At the PBEsol level, Cr2 Ni1 Pd1 Pt4 in I4/mmm shows a density of states within about 0.4 eV of the Fermi level of 1.145 states/eV per atom, a spin polarisation near the Fermi level of 60.96 %, a shear modulus (Hill average) of 112.7 GPa, a Young's modulus (Hill average) of 292.6 GPa, a highest zone-centre vibration of the computed cell of 258.6 cm⁻¹ and a largest spin moment on one atom of 2.625 μB.
According to r2SCAN, As3 Bi1 In4 in P4̄3m has a lowest optical phonon at the zone centre (negative if imaginary) of 40.50 cm⁻¹.
According to MACE-MPA-0 (machine-learned potential), Pb3 Se2 Sn2 Te3 in R3m (remark: without LO-TO splitting) has a highest zone-center phonon frequency of 152 cm⁻¹.
According to r2SCAN, Ba1 Be1 Ca1 Sb2 in Cmc2₁ (+1.6% biaxial strain parallel to (100), zero out-of-plane strain) has an energy relative to the unstrained cell of 4.205 meV/atom and a mean in-plane stress, positive in tension of 1.347 GPa.
At the r2SCAN level, Ca2 N1 P1 Sr1 in P4/mmm shows a volume of 22.5 Å³ per atom.
According to LDA, B1 cadmium monoxide has a density of states within about 0.2 eV of the Fermi level of 0.225 states/eV per atom and a mean Fermi velocity of 2.299 10⁵ m/s.
At the r2SCAN level, MgZnO2 in P-3m1 (+1% uniaxial strain along [0001], other dimensions held) shows an energy relative to the unstrained cell of 0.963 meV/atom and a uniaxial stress, positive in tension of 3.415 GPa.
At the LDA level, Ga1 Ni2 Ti1 in P4/mmm shows a density of states within about 0.2 eV of the Fermi level of 0.801 states/eV per atom and a mean Fermi velocity of 2.666 10⁵ m/s.
At the r2SCAN level, RbNaZn2P2 in P4mm shows a mean electron effective mass of 0.15 electron masses.
At the PBEsol level, Br1 H1 I1 Na1 in Pm shows a calculated smallest direct gap of 3.535 eV.
At the RPA@r2SCAN level, Mo3 Ru1 in Immm shows a formation energy of 0.13 eV per atom.
According to WC, As1 Cu1 Na2 Te4 in I4̄2m has a formation energy of -0.17 eV per atom.
According to PBEsol, Cu1 O1 S1 Y1 in R3̄m has a formation energy of -2.11 eV per atom.
According to r2SCAN+D3(BJ), Ag1 Ba1 Na1 S4 Sn1 in I4̄ (under 3 GPa) has a volume of 23.8 Å³ per atom.
At the PBEsol level, Ge3 S2 Se3 Sn2 in R3m (uniaxial strain ε = -2.25% along [0001]) (remark: doubtful: it relaxed to a cell whose proportions differ from the given one's by over 8%) shows a lowest optical phonon at the zone centre (negative if imaginary) of -52.55 cm⁻¹.
According to MACE-MPA-0 (machine-learned potential), Cu1 Hf1 P1 in P6̄m2 (remark: without LO-TO splitting) has a highest zone-center phonon frequency of 402 cm⁻¹.